First-principles data

AuICl2 (space group C2/m) / rev-vdW-DF2 / calculated density: 5.48 g/cm3 / E_hull (compound itself excluded from the hull): -30 meV/atom
rhombohedral TlMg (space group #166) / r²SCAN / calculated density: 7.82 g/cm3 / E_hull (compound itself excluded from the hull): 6 meV/atom / crystal binding energy relative to isolated atoms: 1.93 eV atom⁻¹ / electronic density of states at the Fermi level N(EF): 0.35 per eV per atom
tetragonal Ga2Zn3Si3N8 (space group #81) / r²SCAN+rVV10 / calculated density: 5.29 g/cm3 / E_hull (compound itself excluded from the hull): 22 meV/atom / crystal binding energy relative to isolated atoms: 4.92 eV atom⁻¹
tetragonal Pd2Ti (space group #139) / r²SCAN / calculated density: 9.48 g/cm3 / E_hull (compound itself excluded from the hull): -6 meV/atom / crystal binding energy relative to isolated atoms: 4.94 eV atom⁻¹ / electronic density of states at the Fermi level N(EF): 0.65 per eV per atom
hexagonal CsV3O12SeTe (space group #173) / r²SCAN / calculated density: 4.42 g/cm3 / crystal binding energy relative to isolated atoms: 4.97 eV atom⁻¹
InC2N3 (space group Ama2) / optB86b-vdW / calculated density: 3.02 g/cm3 / E_hull (compound itself excluded from the hull): 333 meV/atom
Tl2NiSiS4 (space group I4/mcm) / r²SCAN+rVV10 / calculated density: 5.77 g/cm3 / E_hull (compound itself excluded from the hull): 42 meV/atom / crystal binding energy relative to isolated atoms: 3.94 eV atom⁻¹
monoclinic gallium monosulfide (GaS) (space group #12) / r²SCAN+rVV10 / calculated density: 3.88 g/cm3 / crystal binding energy relative to isolated atoms: 3.79 eV atom⁻¹; vs observed: GaS (hexagonal (lamellar), P63/mmc): density 3.86 g/cm³
orthorhombic tritellurium dichloride (Te3Cl2) (space group #20) / r²SCAN+D4 / calculated density: 4.31 g/cm3 / E_hull (compound itself excluded from the hull): 58 meV/atom; vs observed: Te3Cl2 (P21/c): density 4.98 g/cm³ (single crystal, X-ray density, X-ray diffraction)
monoclinic Bi2AgNaS4 (space group #10) / r²SCAN / calculated density: 6.12 g/cm3 / E_hull (compound itself excluded from the hull): 10 meV/atom / crystal binding energy relative to isolated atoms: 3.12 eV atom⁻¹
vacancy-ordered double perovskite cesium hexabromoplatinate(IV) / r²SCAN+rVV10 / calculated density: 5.26 g/cm3 / E_hull (compound itself excluded from the hull): -143 meV/atom / crystal binding energy relative to isolated atoms: 3.08 eV atom⁻¹
orthorhombic IrLi2H (space group #71) / r²SCAN / calculated density: 8.39 g/cm3 / crystal binding energy relative to isolated atoms: 3.37 eV atom⁻¹ / electronic density of states at the Fermi level N(EF): 0.303 per eV per atom
trigonal Bi2YLi3 (space group #164) / r²SCAN / calculated density: 6.42 g/cm3 / E_hull (compound itself excluded from the hull): -19 meV/atom
LiLuO2 (space group I41/amd) / r²SCAN / calculated density: 7.47 g/cm3 / E_hull (compound itself excluded from the hull): 8 meV/atom / crystal binding energy relative to isolated atoms: 6.03 eV atom⁻¹
orthorhombic SiB3N3H4 (space group #31) / r²SCAN+rVV10 / calculated density: 1.44 g/cm3 / E_hull (compound itself excluded from the hull): 13 meV/atom / crystal binding energy relative to isolated atoms: 5.07 eV atom⁻¹
rhombohedral Zr2Se3 (space group #166) / r²SCAN+D4 / calculated density: 5.85 g/cm3 / E_hull (compound itself excluded from the hull): 135 meV/atom / electronic density of states at the Fermi level N(EF): 0.31 per eV per atom
orthorhombic AuPdRb3O4 (space group #63) / r²SCAN / calculated density: 5.82 g/cm3 / E_hull (compound itself excluded from the hull): -44 meV/atom / crystal binding energy relative to isolated atoms: 3.45 eV atom⁻¹
Lu2Cu2Se3S (space group P21/m) / r²SCAN+D4 / calculated density: 7.21 g/cm3 / E_hull (compound itself excluded from the hull): 16 meV/atom
tetragonal Al2TlKTe4 (space group #82) / r²SCAN / calculated density: 4.70 g/cm3 / E_hull (compound itself excluded from the hull): 53 meV/atom / crystal binding energy relative to isolated atoms: 3.11 eV atom⁻¹
rhombohedral Ba2PI (space group #166) / r²SCAN+rVV10 / calculated density: 4.50 g/cm3 / E_hull (compound itself excluded from the hull): -84 meV/atom / crystal binding energy relative to isolated atoms: 4.07 eV atom⁻¹; vs observed: density 4.48 g/cm³ (anti-α-NaFeO2 type)
c-boron nitride / r²SCAN+D4 / calculated density: 3.52 g/cm3 / E_hull (compound itself excluded from the hull): 29 meV/atom; vs observed: density 3.49 g/cm³ (cubic, polycrystal, compact pressed at 2440 C, no residual graphitic BN, water immersion)
tetragonal Th2AuN2 (space group #139) / r²SCAN / calculated density: 10.97 g/cm3 / E_hull (compound itself excluded from the hull): 0 meV/atom / crystal binding energy relative to isolated atoms: 6.57 eV atom⁻¹ / electronic density of states at the Fermi level N(EF): 0.31 per eV per atom
hexagonal Tl2Pd3Ca (space group #183) / r²SCAN / calculated density: 9.92 g/cm3 / E_hull (compound itself excluded from the hull): -15 meV/atom / crystal binding energy relative to isolated atoms: 3.56 eV atom⁻¹ / electronic density of states at the Fermi level N(EF): 0.24 per eV per atom
rhombohedral Bi2PbPo4 (space group #166) / optB86b-vdW / calculated density: 9.52 g/cm3 / E_hull (compound itself excluded from the hull): -13 meV/atom